Calculated properties

A thin (10-10)-oriented layer of Y-Rh-Au compound Y<sub>3</sub>Rh<sub>2</sub>Au<sub>3</sub> (about 12 Å thick (on the ordered crystal's own axes), with Pd for the outermost Rh) was studied in DFT-LDA, where its work function equals 3.74 eV. Within r2SCAN+SOC, a neutral Au monovacancy (4-fold site) in La-Ag-Au-Sn compound La<sub>2</sub>AgAu<sub>3</sub>Sn<sub>4</sub> (space group #115) (30-atom cell) is found to have a density of states within about 0.4 eV of the Fermi level of 0.391 states/eV per atom. Neutral Ba on the La site in BaLaAgS<sub>3</sub> (barium lanthanum silver sulfide) (space group #12) (36-atom cell) was studied in HSE06 hybrid DFT (remark: doubtful: the k-mesh, or the interpolation on it, may be too coarse), where its calculated widest gap near the Fermi level equals 1.827 eV. The (100) surface of Al5As3Sb2 (space group Imm2) (8.3 Å film) was studied in optPBE-vdW (remark: doubtful: it includes the strain energy of another functional's geometry), where its surface energy equals 0.73 J/m2. Within GGA-PBEsol, SrInClBr2 (space group P21/m) is found to have a transverse speed of sound in a polycrystal of 1.288 km/s and an elastic Debye temperature of 134.2 K. Nb replacing W (site 2 of 2) in W-Ir-Rh compound WIrRh<sub>2</sub> (space group #38) (1 in 8) was studied in r2SCAN meta-GGA, where its substitution energy equals -1.28 eV. Within r2SCAN meta-GGA, the (100) facet of Mg-Y-Cu compound Mg<sub>2</sub>Y<sub>2</sub>Cu (space group #72) (12.7 Å film) is found to have a surface energy of 1.19 J/m2. MgTiRh4Zn2 (space group P4/mmm) was studied in r2SCAN meta-GGA, where its density of states within about 0.4 eV of the Fermi level equals 0.390 states/eV per atom.